When interstitial Na at the threading screw (c-type) dislocation in ZnO (P63mc) (b = [0001], line direction [0001], lowest-energy core found, one defect every 10.4 Å along the line) is calculated with r2SCAN, the nearest-neighbor distance of Na in bulk, q = +1 is 2.15 Å and the Löwdin charge of Na in the bulk, charge state +1 is 0.68 e.
We ran r2SCAN on Na on Zn's site at the Te core of the 30° Shockley partial in ZnTe (F-43m) (Burgers vector 1/6⟨112⟩, line along ⟨110⟩, glide plane (111), lowest core structure found, one defect per 17.3 Å of line) and found that its nearest-neighbor distance of Na in bulk, q = -1 is 2.87 Å and its Löwdin charge of Na in the bulk, charge state -1 is 0.58 e.